[DFT-LDA] WPtMo2S8 (space group P-6m2) (remark: doubtful: it includes the strain energy of another functional's geometry): E_form = -0.72 eV/atom
[DFT (PBEsol)] TiZn2 (space group P-62m): E_form = -0.19 eV/atom
[r2SCAN meta-GGA] Sn₅HfSe₁₂ (space group #5): E_form = -0.52 eV/atom
[r2SCAN+rVV10] AlPS3Se (space group P1): E_form = -0.68 eV/atom
[optB88-vdW] Ir4As4Se3S (space group R3) (remark: doubtful: it includes the strain energy of another functional's geometry): E_form = -0.47 eV/atom
[r2SCAN meta-GGA] trinickel boride (space group #167): E_form = -0.06 eV/atom; vs experiment: Ni3B (orthorhombic, Pnma): formation enthalpy = -88.9 kJ/mol, or -0.23 eV/atom (298 K)
[DFT (PBEsol)] Al₄ZnNi (space group #141): E_form = -0.24 eV/atom
[PET-OMat-S (machine-learned potential)] GaIn₂Zr (space group #139): E_form = -0.31 eV/atom
[r2SCAN meta-GGA] ZnRh₂Ta (space group #139): E_form = -0.65 eV/atom
[HSE06 hybrid DFT] In₃VZr₂ (space group #166): E_form = -0.25 eV/atom
[PET-OMAD-S (machine-learned potential)] Tl₂ZnSe₄ (space group #82): E_form = -0.29 eV/atom
[DFT (PBEsol)] RuNbSi (space group #107): E_form = -0.58 eV/atom